Computed values

Compound & Symmetry & System & Method & Remark & Result & experiment \\
\hline
InGa3As2Sb2 & Amm2 & at 6 GPa & r2SCAN+D4 & doubtful: the gap is so narrow that the bands may be crossed or inverted & calculated energy gap 0.1 eV & - \\
BCuTi & Cmcm & -1.5% biaxial strain in the (001) plane & N12 & - & density of states within about 0.2 eV of the Fermi energy 0.361 states/eV per atom; energy relative to the unstrained structure 6.211 meV atom⁻¹; mean in-plane stress (negative in compression) -6.038 GPa & - \\
Au2MgSn2Sr & P-3m1 & - & LDA (VWN) & - & calculated energy gap 0.0 eV & - \\
F6FeSc & R-3 & - & r2SCAN meta-GGA & doubtful & average electron effective mass 4.75 m0 & - \\
FrAu3S2 & P-3m1 & - & PET-MAD-S 1.6 (machine-learned potential) & - & atomic volume 31 Å^3/atom & - \\
Sb2Se6Sn3 & P-31m & - & LDA+SOC & doubtful: it includes the strain energy of another functional's geometry & formation energy per atom -0.3 eV per atom & - \\
thortveitite-type Ge2O7Sc2 & - & +3% biaxial strain in the (100) plane, other dimensions held & GGA-PBEsol & - & lowest Γ-point phonon frequency excluding acoustic modes (imaginary reported as negative) -26.43 cm-1; ε∞ (isotropic average) 3.929; directionally averaged long-wavelength refractive index 1.982 & unstrained Ge2O7Sc2 (C2/m): refractive index = 1.847 \\
SrCu3Ag2 & Imm2 & - & GGA-PBEsol & - & density of states within about 0.4 eV of the Fermi energy 0.412 states/eV per atom; Γ-point frequency of the computational cell's topmost phonon branch 246.5 cm-1; formation energy referenced to the F-43m phases of SrAg5 and SrCu5 61.07 meV atom⁻¹ & - \\
AlAsC2Zr4 & P-6m2 & - & GGA-PBEsol & - & formation energy per atom -0.9 eV per atom & - \\
AuBa2O4 & I4/mmm & - & r2SCAN meta-GGA & - & crystallographic density Dx 7.761 g/cc; average nearest-neighbour interatomic distance 2.221 Å; unit cell dimension a 4.195 Å; c 13.02 Å; mean distance between the gold site and the 6 closest atoms 2.079 Å & - \\
Rb3YCl6 & R-3 & - & r2SCAN meta-GGA & - & calculated energy gap 5.8 eV & - \\
MgTiRhTl & F-43m & - & GGA-PBEsol & doubtful & ε∞ (isotropic average) 26.87; directionally averaged long-wavelength refractive index 5.184 & - \\